{"formula": "CrMnRh4Al2", "sg": "P4/mmm", "xc": "r2SCAN", "electrons per atom (filled shells, Cr 3d)": 4.8, "band centre from the Fermi level (filled shells, Cr 3d) [eV]": -2.33, "electrons per atom (filled shells, Mn 3d)": 5.5, "band centre from the Fermi level (filled shells, Mn 3d) [eV]": -2.85, "electrons per atom (filled shells, Rh 4d)": 8.4, "band centre from the Fermi level (filled shells, Rh 4d) [eV]": -3.03}
{"formula": "NaHoP4O12", "sg": "P21/c", "xc": "r2SCAN", "mean Bader basin volume (Na) [Å³]": 8.9, "mean Bader basin volume (Ho) [Å³]": 12.8, "mean Bader basin volume (P) [Å³]": 2.8, "mean Bader basin volume (O) [Å³]": 15.6}
{"formula": "Rh2In2Ga", "sg": "Immm", "xc": "r2SCAN", "elastic constant (C11) [GPa]": 213, "elastic constant (C12) [GPa]": 102, "elastic constant (C13) [GPa]": 116, "elastic constant (C22) [GPa]": 253, "elastic constant (C23) [GPa]": 79.1, "elastic constant (C33) [GPa]": 170}
{"formula": "KBaAu3H6", "sg": "R3", "xc": "r2SCAN", "electron density of states mass [m_e]": 0.63, "effective density of conduction states at 300 K [per cm³]": 1.2e+19, "distance to the next conduction band [eV]": 0.55, "hole mass [m_e]": 4.7, "hole density of states mass [m_e]": 6.3, "effective density of valence states at 300 K [per cm³]": 4e+20}
{"formula": "Ca2O(OH)2", "sg": "P-3m1", "xc": "r2SCAN+rVV10 shifted to the HSE06 gap", "refractive index at long wavelengths": 1.66, "electronic permittivity": 2.75, "refractive index at 589 nm": 1.68, "birefringence at long wavelengths": 0.005, "birefringence at 589 nm": 0.009, "Abbe number": 49}
{"formula": "ordered AgI0.8Cl0.2", "sg": "R3m", "xc": "r2SCAN+rVV10", "nearest neighbours (Ag–Cl) [Å]": 2.58, "nearest neighbours (Ag–I) [Å]": 2.80}
{"formula": "CaPdAuSn2", "sg": "P4/nmm", "xc": "r2SCAN", "nearest neighbours (Pd–Sn) [Å]": 2.59, "nearest neighbours (Au–Sn) [Å]": 2.76, "nearest neighbours (Ca–Sn) [Å]": 3.42}
{"formula": "PuZn2P2", "sg": "P-3m1", "xc": "r2SCAN", "band centre from the Fermi level (filled shells, P 3p) [eV]": -4.07}
{"formula": "LaRh4O8", "sg": "C2/m", "xc": "r2SCAN", "magnetisation [T]": 0.064, "spin polarisation at Fermi level [%]": -99}
{"formula": "LaYGaSi", "sg": "Amm2", "xc": "r2SCAN", "permittivity at 633 nm (ε1)": 7.7, "permittivity at 633 nm (ε2)": 18}
{"formula": "LaRhIrAl5", "sg": "Imm2", "xc": "r2SCAN", "interband ε2 (0.5 eV)": 47, "interband ε2 (0.75 eV)": 39, "interband ε2 (1 eV)": 35, "interband ε2 (1.25 eV)": 30, "interband ε2 (1.5 eV)": 21, "interband ε2 (2 eV)": 15}
{"formula": "Sc2Cr4Ge3C3", "sg": "C2/c", "xc": "r2SCAN", "electrons per atom (filled shells, Sc 3d)": 1.9, "electrons per atom (filled shells, Cr 3d)": 5.0, "band centre from the Fermi level (filled shells, Cr 3d) [eV]": -2.59, "electrons per atom (filled shells, Ge 4s)": 1.4, "band centre from the Fermi level (filled shells, Ge 4s) [eV]": -8.99, "electrons per atom (filled shells, Ge 4p)": 2.9}
{"formula": "RePO5", "sg": "C2/c", "xc": "HSE06", "theoretical least direct gap [eV]": 1.14}
{"formula": "YScHf2As4", "sg": "P2/m", "xc": "r2SCAN", "mean interband ε2 from 800 to 2500 nm": 7.6}
{"formula": "Sc4GeCl6", "sg": "Pbam", "xc": "r2SCAN+rVV10", "electrons per atom (filled shells, Sc 3d)": 1.7, "band centre from the Fermi level (filled shells, Sc 3d) [eV]": -3.26, "electrons per atom (filled shells, Ge 4s)": 1.4, "band centre from the Fermi level (filled shells, Ge 4s) [eV]": -9.18, "electrons per atom (filled shells, Ge 4p)": 3.4, "band centre from the Fermi level (filled shells, Ge 4p) [eV]": -2.50}
{"formula": "Li4Pu3S8", "sg": "R-3m", "xc": "r2SCAN", "nearest neighbours (Li–S) [Å]": 2.38, "nearest neighbours (Li–Li) [Å]": 2.62, "nearest neighbours (Pu–S) [Å]": 2.69}
{"formula": "IrIn4S", "sg": "Imma", "xc": "HSE06", "theoretical band gap with spin-orbit coupling [eV]": 0.00}
{"formula": "Na4SrHg3F12", "sg": "Im-3", "xc": "r2SCAN shifted to the HSE06 gap", "refractive index at long wavelengths": 1.58, "electronic permittivity": 2.48, "refractive index at 589 nm": 1.60, "Abbe number": 41, "onset of direct absorption at 1 per μm [eV]": 4.64, "theoretical onset above band gap [eV]": 0.68}
{"formula": "Fr2CdBr2Cl2", "sg": "I4/mmm", "xc": "r2SCAN+rVV10 shifted to the HSE06 gap", "refractive index at long wavelengths": 1.78, "electronic permittivity": 3.15, "refractive index at 589 nm": 1.81, "birefringence at long wavelengths": 0.032, "birefringence at 589 nm": 0.038, "Abbe number": 32}
{"formula": "MoNiGa", "sg": "Imma", "xc": "r2SCAN", "colour CIELAB (L*)": 81, "colour CIELAB (a*)": 1, "colour CIELAB (b*)": 2, "colour CIELAB (C*)": 2}
{"formula": "La2Rh3PtP4", "sg": "P-4m2", "xc": "r2SCAN", "shear modulus [GPa]": 64.2, "Young's modulus [GPa]": 170, "Poisson ratio": 0.32, "density [g/cm³]": 8.74, "hydrostatic bulk modulus [GPa]": 158, "universal anisotropy index": 0.50}
{"formula": "CaSn2S5", "sg": "Pmmn", "xc": "r2SCAN+rVV10", "electron mass within layers [m_e]": 0.30, "electron density of states mass [m_e]": 0.37, "effective density of conduction states at 300 K [per cm³]": 5.5e+18, "distance to the next conduction band [eV]": 0.05, "hole mass [m_e]": 1.2, "hole mass within layers [m_e]": 1.2}
{"formula": "Eu5Sn3H", "sg": "I4/mcm", "xc": "r2SCAN", "states at the Fermi level [per eV per atom]": 1.14}
{"formula": "Ba2Eu2Sb2O", "sg": "I4/mmm", "xc": "r2SCAN+rVV10", "interband ε2 (3 eV)": 6.8, "interband ε2 (5 eV)": 8.1}